DFT results

According to DFT (r2SCAN), Mo2N5Y in #2 has a V/N of 11.5 Å3/atom.
At the DFT (r2SCAN) level, Al5Fe2Ge3 in #36 shows a V/N of 15.1 Å3/atom.